Simulation summary

r2SCAN+rVV10 predicts that a free-standing (210) film of 5 cation layers cut from rock salt (Fm-3m) MgO (bare) (remark: not checked against measurements; the k-mesh can miss a band edge) has a χ (bulk CBM, two-surface average) of -0.40 eV.
one-shot HSE06 on r2SCAN+rVV10 orbitals and geometries gives a free-standing (100) film of 8 cation layers cut from polar orthorhombic (Pca21) HfO2 (polar axis c, with 2 × (O replaced by 2 F) on each face per 25 Å² cell) (remark: not checked against measurements; the k-mesh can miss a band edge) a χ (bulk CBM, two-surface average) of 3.98 eV.